r2SCAN meta-GGA gives an O atom (bonded to 3 Ga; to 4 Ga without the defect; 2.45 Å from the defect) at an O vacancy (charge 0; the missing O was bonded to 3 Ga; nearest metals Ga at 1.4 Å, Ga at 1.6 Å, Ga at 2.0 Å, Ga at 2.8 Å and Zn at 3.1 Å) in amorphous Ga-Zn-O with Ga:Zn = 5:1 (remark: such values missed their lab check; a learned potential made the glass) an electric quadrupole coupling constant C_Q of the O-17 nucleus of 4.69 MHz and a quadrupole asymmetry parameter η of 0.53.